* NaAlS2 (R-3m): r2SCAN+rVV10, without spin-orbit coupling, at 300 K electron effective mass for density of states calculations 1.01 m₀, hole density-of-states effective mass 5.75 m₀
* Rb2Zn2ThSeS4 (Cmcm), Se vacancy: the study of a defect (r2SCAN, against HSE06's band edges) formation energy of the defect with the Fermi level at mid-gap, under growth conditions that favour it 0.86 eV
* Os2Ga5Si (Fmmm), (001) surface: RPBE DFT-RPBE adsorption energy E_ads of H -0.16 eV, DFT-RPBE adsorption energy E_ads of S -0.99 eV, RPBE adsorption energy difference E_ads(H) − E_ads(S) 0.83 eV
* Sc5InN5 (P4/mmm): r²SCAN weighted surface energy γ̄ (Wulff shape) 0.53 J/m², Wulff area ratio A_{hkl}/A_total for the dominant form 71 %, equilibrium morphology flatness 5.19, equilibrium crystal shape (ECS) elongation 1, ECS sphericity 0.60, E_f of a 5 nm nanoparticle -1.778 eV/atom
* Cs2Ge2SiO7 (P-1): r2SCAN+rVV10 ρ_calc 4.44 g/cm3, ΔE vs. competing phases 27 meV atom⁻¹, E_coh per atom 5.11 eV/atom
* Ni3Cd2Al2 (I4/mmm), (001) surface, no spin: r²SCAN surface energy 0.7 J/m²
* Ta4Se9Br4 (P4/nmm): a learned potential, on a structure that the potential relaxed and DFT didn't MLIP-relaxed volume (no DFT relaxation) 27.04 Å³ per atom, energy of formation ΔEf from a machine-learned interatomic potential at the geometry optimized with that potential rather than DFT -0.743 eV/atom, MLP-predicted formation energy with respect to competing phases for a structure relaxed by the MLP only, without DFT 120 meV atom⁻¹
* CoNi7 (Fm-3m): r²SCAN net spin moment 0.9 Bohr magnetons per atom
* Gd2B4O9 (P-1): r²SCAN ΔHf -3.1 eV/atom
* Pb2YSbO6 (P21/c): r²SCAN ρ_calc 8.36 g/cm3, ΔE vs. competing phases 18 meV atom⁻¹, E_coh per atom 4.97 eV/atom
* RhPt2Si6 (Immm): r²SCAN incompressibility 173 GPa
* CaPtSiO5 (P2_12_12_1): r²SCAN theoretical energy gap 1.3 eV
* CeMnSi (P4/nmm): r²SCAN largest atom-resolved magnetic moment 3.60 μB, magnetization 0.00 T, abs((N_↑ − N_↓)/(N_↑ + N_↓)) at EF 0.00 %
* Zr4PbC3 (P63/mmc): r²SCAN incompressibility 163 GPa
* Sc13S16 (R-3m): r²SCAN net spin moment 0.0 Bohr magnetons per atom
* ZnGaAlGeN4(001) slab (P2_1): r²SCAN surface energy 1.8 J/m²
* NaSc6RuI12 (R-3): HSE06 theoretical energy gap 1.1 eV
* MnPd6Pb (R-3m): r²SCAN modulus of elasticity in shear 43 GPa, Young modulus 119 GPa
* delta′-strontium metasilicate: an estimate of Ce³⁺'s light (r2SCAN+U ΔSCF and a learned potential's force constants) estimated Stokes shift of the Ce³⁺ emission 0.24 eV, estimated FWHM of each of the two Ce³⁺ emission bands at 300 K 195 meV
* Y2NiAg2 (I4/mmm): r²SCAN net spin moment 0.0 Bohr magnetons per atom
* cadmium orthotellurate (R-3): an optimally tuned hybrid (PBE-based) optimally tuned short-range exact-exchange fraction 23.4 %, spread of the Wannier function used for tuning 0.99 Å²
* PbTiGe4O12 (P-31m): r2SCAN+rVV10 ρ_calc 6.74 g/cm3, ΔE vs. competing phases 35 meV atom⁻¹, E_coh per atom 5.22 eV/atom
* CaPtSi(110) slab (P2_13), slab: large: BEEF-vdW, on RPBE's structures E_ads of CO (BEEF-vdW) -1.06 eV
* K2TaNbO6 (P4mm): DD-r2SCANH with spin-orbit coupling theoretical energy gap 3.7 eV; vs experimental value: KTa0.5Nb0.5O3 (alloy): band gap 3.6 eV